Calculations on La$_5$Si$_2$Te$_2$ [Cmce, no. 64] with r2SCAN+rVV10 yield a number of 5d electrons per lanthanum atom in filled states of 2.2, an E$_F$-referenced center of mass of the occupied La 5d partial DOS of -2.03 eV, a number of 4f electrons per lanthanum atom in filled states of 0.1, an E$_F$-referenced center of mass of the occupied La 4f partial DOS of -1.79 eV, a number of 3p electrons per silicon atom in filled states of 2.8 and an E$_F$-referenced center of mass of the occupied Si 3p partial DOS of -2.06 eV.
Calculations on PuMnPbO$_5$ [P$\bar{1}$, no. 2] with r2SCAN+U yield a number of 6s electrons per lead atom in filled states of 1.8, a centroid of the occupied Pb 6s PDOS (E$_{VBM}$ = 0) of -5.80 eV, a number of 6p electrons per lead atom in filled states of 0.9, a centroid of the occupied Pb 6p PDOS (E$_{VBM}$ = 0) of -3.36 eV, a number of 3d electrons per manganese atom in filled states of 5.1 and a centroid of the occupied Mn 3d PDOS (E$_{VBM}$ = 0) of -2.60 eV.
Calculations on rhombohedral UBr₂F [R3m, no. 160] with r2SCAN+rVV10 yield a number of 2p electrons per fluorine atom in filled states of 5.4 and a centroid of the occupied F 2p PDOS (E$_{VBM}$ = 0) of -7.59 eV.
With r2SCAN+U+rVV10, we obtain for W$_2$OF$_8$ [P1, no. 1] a number of 5d electrons per tungsten atom in filled states of 3.0, a centroid of the occupied W 5d PDOS (E$_{VBM}$ = 0) of -5.64 eV, a number of 2p electrons per oxygen atom in filled states of 4.8, a centroid of the occupied O 2p PDOS (E$_{VBM}$ = 0) of -4.84 eV, a number of 2p electrons per fluorine atom in filled states of 5.5 and a centroid of the occupied F 2p PDOS (E$_{VBM}$ = 0) of -5.40 eV.
With r2SCAN meta-GGA, we obtain for ScCoSr$_2$AsO$_3$ [P4/nmm, no. 129] a number of 4p electrons per arsenic atom in filled states of 4.0, an E$_F$-referenced center of mass of the occupied As 4p partial DOS of -3.90 eV, a number of 2p electrons per oxygen atom in filled states of 5.2 and an E$_F$-referenced center of mass of the occupied O 2p partial DOS of -4.08 eV.
Calculations on GaAu$_3$Ba [I4mm, no. 107] with r2SCAN meta-GGA yield a number of 5p electrons per barium atom in filled states of 6.0, an E$_F$-referenced center of mass of the occupied Ba 5p partial DOS of -13.77 eV, a number of 5d electrons per gold atom in filled states of 9.7, an E$_F$-referenced center of mass of the occupied Au 5d partial DOS of -4.56 eV, a number of 4s electrons per gallium atom in filled states of 1.5 and an E$_F$-referenced center of mass of the occupied Ga 4s partial DOS of -6.69 eV.
With r2SCAN meta-GGA, we obtain for ZnLi$_3$NaTeO$_6$ [C2, no. 5] a number of 2p electrons per oxygen atom in filled states of 5.2 and a centroid of the occupied O 2p PDOS (E$_{VBM}$ = 0) of -2.30 eV.
Calculations on Ag$_2$Sr$_3$I$_8$ [C2/m, no. 12] with r2SCAN+rVV10 yield a number of 4d electrons per silver atom in filled states of 9.9, a centroid of the occupied Ag 4d PDOS (E$_{VBM}$ = 0) of -2.44 eV, a number of 5p electrons per iodine atom in filled states of 5.7 and a centroid of the occupied I 5p PDOS (E$_{VBM}$ = 0) of -1.29 eV.
With r2SCAN+rVV10, we obtain for orthorhombic C₁₀H₄AgN₂S₈ [Pnnm, #58] a number of 1s electrons per hydrogen atom in filled states of 0.6, an E$_F$-referenced center of mass of the occupied H 1s partial DOS of -7.08 eV, a number of 3p electrons per sulfur atom in filled states of 3.7 and an E$_F$-referenced center of mass of the occupied S 3p partial DOS of -4.93 eV.
Calculations on cesium hexachlorotungstate(V) [C2/c, no. 15] with r2SCAN+U+rVV10 yield a number of 5p electrons per cesium atom in filled states of 6.0, a centroid of the occupied Cs 5p PDOS (E$_{VBM}$ = 0) of -6.66 eV, a number of 5d electrons per tungsten atom in filled states of 4.1, a number of 3p electrons per chlorine atom in filled states of 5.4 and a centroid of the occupied Cl 3p PDOS (E$_{VBM}$ = 0) of -2.47 eV.
Calculations on Pd$_2$GeAs [Pmc2$_1$, no. 26] with r2SCAN meta-GGA yield a number of 4s electrons per arsenic atom in filled states of 1.7, an E$_F$-referenced center of mass of the occupied As 4s partial DOS of -11.48 eV, a number of 4p electrons per arsenic atom in filled states of 3.4 and an E$_F$-referenced center of mass of the occupied As 4p partial DOS of -4.28 eV.
Calculations on MgRb$_3$Ge$_2$Br$_9$ [P$\bar{3}$m1, no. 164] with r2SCAN+rVV10 yield a number of 4p electrons per rubidium atom in filled states of 6.0, a centroid of the occupied Rb 4p PDOS (E$_{VBM}$ = 0) of -10.35 eV, a number of 4s electrons per germanium atom in filled states of 1.9, a centroid of the occupied Ge 4s PDOS (E$_{VBM}$ = 0) of -6.33 eV, a number of 4p electrons per germanium atom in filled states of 1.7 and a number of 4p electrons per bromine atom in filled states of 5.5.
With r2SCAN meta-GGA, we obtain for RhPdCsF$_6$ [Imma, no. 74] a number of 5p electrons per cesium atom in filled states of 6.0, a centroid of the occupied Cs 5p PDOS (E$_{VBM}$ = 0) of -7.04 eV, a number of 4d electrons per palladium atom in filled states of 8.3, a centroid of the occupied Pd 4d PDOS (E$_{VBM}$ = 0) of -1.89 eV, a number of 4d electrons per rhodium atom in filled states of 7.1 and a centroid of the occupied Rh 4d PDOS (E$_{VBM}$ = 0) of -2.15 eV.
With r2SCAN meta-GGA, we obtain for CaY2Al [Immm] a number of 4d electrons per yttrium atom in filled states of 2.2, an E$_F$-referenced center of mass of the occupied Y 4d partial DOS of -0.93 eV, a number of 3p electrons per aluminum atom in filled states of 2.6 and an E$_F$-referenced center of mass of the occupied Al 3p partial DOS of -1.49 eV.
With r2SCAN+rVV10, we obtain for Bi$_2$AuK$_2$Rb$_3$ [R$\bar{3}$m, no. 166] a number of 4p electrons per rubidium atom in filled states of 6.0, a centroid of the occupied Rb 4p PDOS (E$_{VBM}$ = 0) of -12.54 eV, a number of 3p electrons per potassium atom in filled states of 6.0, a centroid of the occupied K 3p PDOS (E$_{VBM}$ = 0) of -14.92 eV, a number of 5d electrons per gold atom in filled states of 9.8 and a centroid of the occupied Au 5d PDOS (E$_{VBM}$ = 0) of -3.71 eV.
Calculations on Ni2RhPt [I4/mmm] with r2SCAN meta-GGA yield a number of 3d electrons per nickel atom in filled states of 8.7, an E$_F$-referenced center of mass of the occupied Ni 3d partial DOS of -2.15 eV, a number of 4d electrons per rhodium atom in filled states of 8.3, an E$_F$-referenced center of mass of the occupied Rh 4d partial DOS of -2.81 eV, a number of 5d electrons per platinum atom in filled states of 9.0 and an E$_F$-referenced center of mass of the occupied Pt 5d partial DOS of -3.79 eV.
With r2SCAN meta-GGA, we obtain for Al$_3$PdLa [I$\bar{4}$m2, no. 119] a number of 5d electrons per lanthanum atom in filled states of 2.2, an E$_F$-referenced center of mass of the occupied La 5d partial DOS of -1.91 eV, a number of 4f electrons per lanthanum atom in filled states of 0.1, an E$_F$-referenced center of mass of the occupied La 4f partial DOS of -1.60 eV, a number of 4d electrons per palladium atom in filled states of 9.3 and an E$_F$-referenced center of mass of the occupied Pd 4d partial DOS of -3.23 eV.
With r2SCAN meta-GGA, we obtain for Co$_2$Ge$_3$Se$_3$ [R$\bar{3}$, no. 148] a number of 3d electrons per cobalt atom in filled states of 7.9, a centroid of the occupied Co 3d PDOS (E$_{VBM}$ = 0) of -1.88 eV, a number of 4s electrons per germanium atom in filled states of 1.6, a centroid of the occupied Ge 4s PDOS (E$_{VBM}$ = 0) of -8.23 eV, a number of 4p electrons per germanium atom in filled states of 2.4 and a centroid of the occupied Ge 4p PDOS (E$_{VBM}$ = 0) of -3.64 eV.
With r2SCAN meta-GGA, we obtain for Y$_8$Se [P$\bar{6}$2m, no. 189] a number of 4d electrons per yttrium atom in filled states of 2.0, an E$_F$-referenced center of mass of the occupied Y 4d partial DOS of -1.00 eV, a number of 4p electrons per selenium atom in filled states of 4.7 and an E$_F$-referenced center of mass of the occupied Se 4p partial DOS of -4.76 eV.
Calculations on AlTaTiC [P6$_3$mc, no. 186] with r2SCAN meta-GGA yield a number of 2p electrons per carbon atom in filled states of 3.3 and an E$_F$-referenced center of mass of the occupied C 2p partial DOS of -4.26 eV.
Calculations on HgCuBa$_2$TlO$_5$ [I4mm, no. 107] with r2SCAN+U yield a number of 3d electrons per copper atom in filled states of 9.2, an E$_F$-referenced center of mass of the occupied Cu 3d partial DOS of -4.00 eV, a number of 5d electrons per mercury atom in filled states of 9.6, an E$_F$-referenced center of mass of the occupied Hg 5d partial DOS of -7.30 eV, a number of 2p electrons per oxygen atom in filled states of 5.2 and an E$_F$-referenced center of mass of the occupied O 2p partial DOS of -2.35 eV.
With r2SCAN meta-GGA, we obtain for SnInLa$_4$O [Cmcm, no. 63] a number of 5p electrons per indium atom in filled states of 2.3, an E$_F$-referenced center of mass of the occupied In 5p partial DOS of -1.17 eV, a number of 5s electrons per tin atom in filled states of 1.4, an E$_F$-referenced center of mass of the occupied Sn 5s partial DOS of -7.02 eV, a number of 5p electrons per tin atom in filled states of 3.1 and an E$_F$-referenced center of mass of the occupied Sn 5p partial DOS of -1.64 eV.
With r2SCAN meta-GGA, we obtain for NaCe2Ag3S6 [C2/m] a number of 4d electrons per silver atom in filled states of 9.8, a centroid of the occupied Ag 4d PDOS (E$_{VBM}$ = 0) of -3.07 eV, a number of 5d electrons per cerium atom in filled states of 2.1, a number of 4f electrons per cerium atom in filled states of 1.1, a centroid of the occupied Ce 4f PDOS (E$_{VBM}$ = 0) of -1.03 eV and a number of 3p electrons per sulfur atom in filled states of 4.7.
Calculations on spinel Cr$_2$CuTe$_4$ with r2SCAN+rVV10 yield a number of 3d electrons per copper atom in filled states of 9.8, an E$_F$-referenced center of mass of the occupied Cu 3d partial DOS of -2.60 eV, a number of 3d electrons per chromium atom in filled states of 4.9, an E$_F$-referenced center of mass of the occupied Cr 3d partial DOS of -2.08 eV, a number of 5s electrons per tellurium atom in filled states of 1.8 and an E$_F$-referenced center of mass of the occupied Te 5s partial DOS of -11.25 eV.